First-principles data

baddeleyite-type hafnia, H–O complex (H_i–O_i) by DFT-r2SCAN => metastable transition level above valence band (+3/+2) -0.15 eV, metastable transition level above valence band (+2/+1) -0.04 eV
Ca3Pb (space group Pm-3m) by HSE06 + spin-orbit coupling => undoped Seebeck coefficient (300 K) -18 μV/K, undoped Seebeck coefficient (600 K) -39 μV/K, undoped Seebeck coefficient (900 K) -56 μV/K
Cs2NiI4 (space group P4/mmm) by r2SCAN+U+rVV10 => net moment 0.00 μB/atom
scheelite lanthanum niobate, W incorporated on the Nb sublattice (W_Nb), in the growth regime where the defect forms most readily by r2SCAN with HSE06 band edges => formation energy with Fermi level in mid gap -0.89 eV
InGa2Sb3 (space group Cc), Sb vacancy defect (v_Sb), 4a position with (x, y, z) = (0.37, 0.41, 0.11) by r2SCAN+rVV10 with HSE06 band edges => transition level above valence band (-1/-2) 0.36 eV, transition level below conduction band (-1/-2) 0.28 eV, transition level above valence band (-2/-3) 0.51 eV, transition level below conduction band (-2/-3) 0.14 eV
CoAu2InO6 (space group C2/c) by r2SCAN+U => quadrupole coupling size (Au) 129 MHz, highest NQR line (Au) 67.3 MHz
TiNb2Sn (space group P4_2/mmc) by r2SCAN + spin-orbit coupling => magnetic anisotropy constant -0.16 MJ/m³, magnetic anisotropy energy -0.076 meV per magnetic atom
SrCu2F8 (space group I422), holes by HSE06 + spin-orbit coupling (remark: The holes are so heavy that they may hop rather than move in bands, which the calculation assumes) => Seebeck coefficient at 900 K (doping 1e+18 per cm³) 887 μV/K, Seebeck coefficient at 900 K (doping 1e+19 per cm³) 689 μV/K, Seebeck coefficient at 900 K (doping 1e+20 per cm³) 490 μV/K, Seebeck coefficient at 900 K (doping 1e+21 per cm³) 292 μV/K
Hg2Nb2O7 (space group Fd-3m) by GW (G₀W₀@r2SCAN) => calculated band gap 1.84 eV; vs measured: band gap = 1.8 eV
BiTeCl on WSe2 by HSE06 with a spin-orbit shift (remark: unreliable, as it has next to no gap) => calculated lower sheet's gap 1.720 eV, calculated upper sheet's gap 1.337 eV
Ti4AuSnC2 (space group P-6m2), 197Au Mössbauer spectrum by DFT-r2SCAN => quadrupole splitting (Au) -4.08 mm/s, field gradient Vzz (Au) -38.5 ×10²¹ V/m², field gradient's asymmetry (Au) 0.00
CaScPt2Ga2 (space group P-3m1) by DFT-r2SCAN => field gradient Vzz (Pt) 30.5 ×10²¹ V/m², field gradient's asymmetry (Pt) 0.00